| Compound | Symmetry | Method | Remark | Result |
|---|---|---|---|---|
| Sc2MnAl3 | P63/mmc | r²SCAN | - | minimum manganese–aluminum bond distance d$_{min}$ 2.64 Å; minimum scandium–aluminum bond distance d$_{min}$ 3.03 Å |
| Rb$_2$VSe$_3$ | C2/m | r2SCAN+rVV10 | - | conduction-band effective mass at 13° from [101] 2.0 m₀; conduction-band effective mass at 8° from [10−1] 5.5 m₀; electron effective mass along [010] 8.7 m₀ |
| SrIn$_2$F$_6$ | C2/c | r²SCAN | - | r2SCAN-calculated gap in the absence of spin-orbit effects 3.18 eV |
| Pd4InGa3 | R3 | r²SCAN | - | N_4d(E$_F$) of Pd in states/(eV·Pd atom) 0.18; N_5s(E$_F$) of In in states/(eV·In atom) 0.074; N_5p(E$_F$) of In in states/(eV·In atom) 0.23; N_4s(E$_F$) of Ga in states/(eV·Ga atom) 0.079; N_4p(E$_F$) of Ga in states/(eV·Ga atom) 0.27 |
| CaYNi$_2$Al$_4$ | Amm2 | r²SCAN | - | imaginary part of the interband dielectric function at 3 eV 12; imaginary part of the interband dielectric function at 5 eV 7.2 |
| RbNaPtCl$_6$ | P312 | r2SCAN+rVV10 | - | ΔH$_f$ -1.38 eV per atom |
| C$_5$H$_7$Cl$_3$N$_2$O | P2$_1$/c | r2SCAN+rVV10 | - | m*$_h$,a 1.8 m₀; m$_h$* (⊥ ab plane) 3.7 m₀; m*$_h$,b 40 m₀ |
| CaV$_3$Sb$_4$ | Fmmm | r²SCAN | - | occupation n_3d per V atom 4.0; occupied V 3d band centre relative to E$_F$ -1.74 eV; occupation n_5s per Sb atom 1.7; occupied Sb 5s band centre relative to E$_F$ -9.79 eV; occupation n_5p per Sb atom 3.7; occupied Sb 5p band centre relative to E$_F$ -3.31 eV |
| CsRbTlCl$_3$ | P2$_1$/m | HSE | - | calculated E$_{gap}$ 4.36 eV |
| Sc$_3$Au$_2$In$_3$ | P-62m | r²SCAN | - | Bader partial charge averaged over Sc sites 1.57 e; Bader partial charge averaged over Au sites -1.70 e; Bader partial charge averaged over In sites -0.44 e |
| BaMgPt$_2$Ga$_2$ | P-3m1 | r²SCAN | - | ΔH$_f$ -0.87 eV per atom |
| Mg$_4$PtSn | C2/c | r²SCAN | - | elastic modulus c$_{11}$ 86.0 GPa; elastic modulus c$_{12}$ 18.5 GPa; elastic modulus c$_{13}$ 39.6 GPa; elastic modulus c$_{22}$ 50.3 GPa; elastic modulus c$_{23}$ 27.7 GPa; elastic modulus c$_{33}$ 95.7 GPa |
| KMgBe2F8 | P-1 | r²SCAN | - | minimum beryllium–fluorine bond distance d$_{min}$ 1.51 Å; minimum magnesium–fluorine bond distance d$_{min}$ 1.95 Å; minimum potassium–fluorine bond distance d$_{min}$ 2.66 Å |
| Sc$_2$ZrZn | Imm2 | r²SCAN | - | reflectivity for light of wavelength 450 nm 55 %; reflectivity for light of wavelength 550 nm 53 %; reflectivity for light of wavelength 633 nm 54 %; reflectivity for light of wavelength 650 nm 55 % |
| Ti$_3$Ta$_3$Sb$_2$ | R32 | r²SCAN | - | CIELAB lightness L* 79; a* -2; b* (CIELAB color) 3; chroma (C*$_{ab}$) 3 |
| iridium(III) sulfide | R-3c | r²SCAN | - | electron band mass 1.40 m₀ |
| AlH$_2$P$_3$O$_{10}$·2H$_2$O | P2/c | r2SCAN+rVV10 | - | occupation n_2p per O atom 5.0; band center ε_2p − E$_{VBM}$ of occupied O states -3.01 eV |
| Mg2Ni3Ga4 | Fmmm | r²SCAN | - | density of states at the Fermi level 0.51 per eV per atom |
| Tl$_2$AmP$_4$O$_{12}$ | I-4 | HSE | - | calculated E$_{gap}$ 1.29 eV |
| NaMnPaSe$_4$ | Imma | r2SCAN+rVV10 | - | average Bader volume of Na 9.5 Å3; average Bader volume of Mn 12.6 Å3; average Bader volume of Pa 20.5 Å3; average Bader volume of Se 35.0 Å3 |
| VCoPt$_2$ | P4/mmm | r²SCAN | - | magnitude of the spin contribution to the vanadium magnetic moment in the presence of SOC 1.83 μB; magnitude of the spin contribution to the cobalt magnetic moment in the presence of SOC 1.79 μB; net spin moment with SOC 0.10 μB per formula unit |
| CoPd$_8$ | I4/mmm | r²SCAN | - | bulk modulus B$_0$ 182 GPa |
| Sr$_2$Ag$_4$Ga$_3$Ge | P-4m2 | r²SCAN | - | occupation n_4d per Ag atom 9.7; occupied Ag 4d band centre relative to E$_F$ -5.28 eV; occupation n_4s per Ga atom 1.5; occupied Ga 4s band centre relative to E$_F$ -6.20 eV; occupation n_4p per Ga atom 2.6; occupied Ga 4p band centre relative to E$_F$ -2.34 eV |
| La$_2$Pd$_3$Si$_3$ | Pmmn | r²SCAN | metallic, and in good metals electrons carry most of the heat | B/G 2.61; longitudinal elastic wave velocity (v$_l$) 4.92 km s⁻¹; shear wave velocity 2.48 km s⁻¹; average acoustic velocity 2.78 km s⁻¹; Debye temperature (Θ$_D$) 306 K; theoretical minimum κ$_L$ 0.75 W m-1 K-1 |
| monoclinic Tl₃Mg₂USe₆ | C2/m, #12 | r2SCAN+rVV10 | - | magnitude of the spin contribution to the uranium magnetic moment in the presence of SOC 1.26 μB |
| NaAuNpTe$_3$ | Cmcm | r2SCAN+rVV10 shifted to the HSE06 gap | - | calculated absorption edge offset above E$_g$ 0.58 eV; direct absorption edge (α = 10 μm⁻¹) 1.49 eV; absorption coefficient at 589 nm from direct transitions 18 per μm; maximum theoretical PV efficiency for a 0.5-micrometer-thick absorber (direct absorption only) 16.3 % |
| In$_2$VF$_6$ | P2$_1$/c | r2SCAN+U | - | bulk modulus B$_0$ 21 GPa |
| Ti$_4$NiAg | P4/mmm | r²SCAN | - | product of resistivity and electron mean free path along the least favourable axis 16.5 ×10⁻¹⁶ Ω m² |
| CaMg$_3$Si$_4$O$_{12}$ | C2 | r²SCAN | - | electron DOS mass m$_{de}$ 0.47 m₀; effective conduction band density of states (300 K) 8e+18 per cm³; ΔE to next CB 2.34 eV; effective mass of holes 4.8 m₀; density of states effective mass of holes 9.9 m₀; valence-band effective DOS at 300 K 7.8e+20 per cm³ |
| Co2ZnAl | P4/mmm | r²SCAN | - | CIELAB lightness L* 75; a* 4; b* (CIELAB color) 0.00; chroma (C*$_{ab}$) 4 |
| YPt$_5$Si | P4/mmm | r²SCAN | - | density of states at the Fermi level 0.22 per eV per atom |
| In$_3$AsS$_3$ | Cm | r2SCAN+rVV10 | - | electron effective mass along [010] 0.12 m₀; conduction-band effective mass at 2° from the normal to the (001) plane 0.15 m₀; electron effective mass at 2° from the a axis 0.21 m₀ |